Simulation summary

Formula & Symmetry & Theory & Remark & Formation energy [eV/atom] \\
\hline
Cr$_{4}$SiV$_{3}$ & Pmmm & LDA & doubtful: it includes the strain energy of another functional's geometry & -0.2 \\
HfMoSi & Pnma & WC & doubtful: it includes the strain energy of another functional's geometry & -0.7 \\
Ag9Pt & Pmmm & r²SCAN & - & 0.0 \\
CrFe$_{3}$Ta$_{4}$ & I4/mmm & GAM & doubtful: it includes the strain energy of another functional's geometry & 0.1 \\
ordered Sn$_{0.5}$Si$_{0.125}$Ge$_{0.375}$ & Pmm2 & GGA-PBEsol & - & 0.1 \\
Mn$_{5}$Pb$_{3}$S$_{8}$ & P3m1 & r²SCAN & not the ground state & -0.8 \\
ordered Ga$_{0.25}$Al$_{0.75}$P$_{0.75}$As$_{0.25}$ & R3m & MACE-MPA-0 (machine-learned potential) & - & -0.5 \\
CsGaSe$_{2}$ & C2/c & SevenNet-l3i5+D3(BJ) (machine-learned potential) & - & -1.0 \\
Ba$_{4}$Ni & Fdd2 & GAM & - & 0.1 \\
Al$_{5}$Mo & R32 & LAK & doubtful: it includes the strain energy of another functional's geometry & -0.3 \\
F$_{5}$PdTl$_{2}$ & P4/mmm & OFR2 & doubtful: it includes the strain energy of another functional's geometry & -1.6 \\
ordered TaPdGe$_{0.5}$Si$_{0.5}$ & Pmc2$_{1}$ & PET-OMat-S (machine-learned potential) & - & -0.5 \\